First-principles data

amorphous mixed oxide of indium, gallium and zinc in the atomic proportions 3:2:1, O atom (neighbours Zn at 1.95 Å (which has 5 O), In at 2.15 Å (5 O), In at 2.17 Å (5 O), In at 2.22 Å (6 O)), sample 8, generated by quenching, no defect introduced, smeared by 1 eV, energy axis anchored to the peak position measured for ZnO; LAK with a full core hole on r²SCAN geometries (remark: such values missed their lab check; a learned potential made the glass); X-ray absorption onset E_onset at the O K edge (0.25 Mb criterion): 532.02 eV; absorption-weighted mean photon energy ⟨E⟩ at the O K edge from 528 to 548 eV: 538.24 eV; O K-edge XANES peak energy (peak 1 of 2): 534.0 eV; O K-edge NEXAFS peak energy (2nd peak out of 2): 536.9 eV
low-density a-InGaZnO4 (ρ = 5.24 g/cm³), O atom (neighbours Ga at 1.86 Å (which has 4 O), Zn at 1.99 Å (5 O), Zn at 2.06 Å (5 O), In at 2.34 Å (6 O)), sample 5, generated by quenching, no defect introduced, smeared by 1 eV, energy axis anchored to the peak position measured for ZnO; LAK with a full core hole on r²SCAN geometries (remark: such values missed their lab check; a learned potential made the glass); X-ray absorption onset E_onset at the O K edge (0.25 Mb criterion): 532.16 eV; absorption-weighted mean photon energy ⟨E⟩ at the O K edge from 528 to 548 eV: 538.54 eV; O K-edge XANES peak energy (peak 1 of 2): 534.6 eV; O K-edge NEXAFS peak energy (2nd peak out of 2): 538.7 eV
amorphous oxide of In and Ga in the atomic ratio 2:1, O atom (neighbours Ga at 1.86 Å (which has 4 O), In at 2.25 Å (5 O), In at 2.35 Å (6 O), In at 2.41 Å (6 O); 2.4 Å from the defect) at an O vacancy (charge 0; the missing O was bonded to 1 In and 2 Ga; nearest metals Ga at 1.7 Å, Ga at 2.0 Å, In at 2.4 Å, In at 2.9 Å and Ga at 3.7 Å), 1 eV smearing, energy calibration from the experimental ZnO peak position; LAK with a full core hole on r²SCAN geometries (remark: such values missed their lab check; a learned potential made the glass; it may ionize in a larger cell); X-ray absorption onset E_onset at the O K edge (0.25 Mb criterion): 531.12 eV; absorption-weighted mean photon energy ⟨E⟩ at the O K edge from 528 to 548 eV: 538.41 eV; O K-edge XANES peak energy (peak 1 of 3): 532.9 eV; O K-edge NEXAFS peak energy (2nd peak out of 3): 540.0 eV; O K-edge XAS peak energy E_peak (3rd of 3): 547.2 eV